Simulation summary

## InGaSb2 [P3m1], +1.5% shear strain between [11-20] and [1-100]
GGA-PBEsol results
lowest optical phonon at the zone centre (negative if imaginary): 29.17 cm⁻¹

## Cs2TaBiS6 [Fm-3m]
GGA-PBE results
volume: 28.7 Å³/atom

## L12 Ni3Mn [Pm-3m]
r²SCAN results
net magnetic moment: 1.38 μB/atom
experiment: saturation moment per atom 1.1 μB (Cu3Au type, 0 K, ordered state)

## β-Sn3N4, -2% isotropic strain within the (0001) plane
r²SCAN results
mean in-plane stress, positive in tension: -4.673 GPa

## Mg3MnZn2O6 [P3m1], P3m1 order with 0% unlike pairs
HSE results
largest spin moment on one atom: 4.017 μB

## ordered Si0.5Ge0.25Sn0.25 [No. 115]
GGA-PBEsol results
volume: 24.1 Å³/atom

## CuCo3 [No. 139], -0.8% isotropic strain within the (110) plane
GGA-PBEsol results
net magnetic moment: 1.24 μB/atom

## Y3GaN4 [P3m1], at 16 GPa
GGA-PBE results
remark: doubtful
static dielectric constant: 196.8

## rhombohedral Al4C3
GGA-PBEsol results
mean electron effective mass: 0.34 m_e

## SrSi2 [No. 164]
r²SCAN results
remark: without LO-TO splitting
highest zone-center phonon frequency: 416 cm-1

## Ni5IrFe2 [No. 139]
GGA-PBE results
net magnetic moment: 1.23 μB/atom

## In3Lu [No. 221]
GGA-PBE results
mean Fermi velocity: 7.892 10⁵ m/s
shear modulus (Hill average): 23.60 GPa
Young's modulus (Hill average): 61.94 GPa
elastic constant C11: 83.24 GPa
elastic constant C12: 40.79 GPa
elastic constant C44: 25.34 GPa